- CuNi$_2$Ti [Pmmn], (100) facet, 4.2 Å slab: r2SCAN meta-GGA average nearest-neighbor distance 2.402 Å, slab thickness between the outermost nuclei 2.215 Å, min. internuclear distance 2.367 Å